{"formula": "trigonal SrCaAu2Bi2", "sg": "P-3m1, #164", "xc": "r2SCAN+rVV10", "density of states at the Fermi energy including spin-orbit interaction [per eV per atom]": 0.04}
{"formula": "cubic HfRhPdSn", "sg": "F-43m, #216", "xc": "r2SCAN meta-GGA", "density of states at the Fermi energy including spin-orbit interaction [per eV per atom]": 0.52}
{"formula": "Fe3Pt", "sg": "I4/mmm", "xc": "r2SCAN meta-GGA", "density of states at the Fermi energy including spin-orbit interaction [per eV per atom]": 0.54, "cohesive energy per atom with spin-orbit coupling (SOC) [eV/atom]": 4.89}
{"formula": "monoclinic HfPdAu4", "sg": "C2/m, #12", "xc": "r2SCAN meta-GGA", "density of states at the Fermi energy including spin-orbit interaction [per eV per atom]": 0.31}